Calculated properties

KNaCoF4 (Fmm2, No. 42) was studied in SevenNet-l3i5+D3(BJ) (machine-learned potential), where its frequency of the highest optical mode at Γ in the computed cell equals 533.0 cm^-1.
PtMnO2 (P4/mmm, No. 123) was studied in CHGNet 0.3.0 (machine-learned potential) (remark: doubtful: it relaxed to a cell whose proportions differ from the given one's by over 8%), where its frequency of the highest optical mode at Γ in the computed cell equals 487.2 cm^-1.
Within rVV10, SnPbSSe (Pmc2_1, No. 26) is found to have a frequency of the highest optical mode at Γ in the computed cell of 256.8 cm^-1 and a reciprocal of the direction-averaged inverse hole effective mass of 0.789 m₀.
CdO (R-3m) (on the lattice of MnO) was studied in DFT-PBEsol, where its frequency of the highest optical mode at Γ in the computed cell equals 579.6 cm^-1.